Zr2InN [P63/mmc], Se substituting for N, 1 in 8 by r2SCAN meta-GGA => substitution energy 3.23 eV